Simulation summary

When Pt₃In₇ [Im3̄m] is calculated with r2SCAN, the reflectance (450 nm) is 57 %, the reflectance (550 nm) is 60 %, the reflectance (633 nm) is 58 % and the reflectance (650 nm) is 59 %.
When BaCuSn₂ [Cmcm] is calculated with r2SCAN, the interband ε2 (3 eV) is 13 and the interband ε2 (5 eV) is 6.3.
When C₁₆H₁₄K₂N₆O₅ [C2] is calculated with HSE06, the computed band gap is 4.10 eV.
We ran r²SCAN+U+rVV10 on V₃SeBr₇ [Cm] and found that its electron mass within layers is 11 m_e, its electron density of states mass is 6.2 m_e, its effective density of conduction states at 300 K is 3.8e+20 per cm³, its distance to the next conduction band of its spin is 0.05 eV, its distance to the conduction bottom of the other spin is 1.12 eV and its hole mass is 4.3 m_e.